Computed values

compound, space group, functional, bulk modulus [GPa]
ScNbRu2, Fm-3m, r2SCAN meta-GGA, 208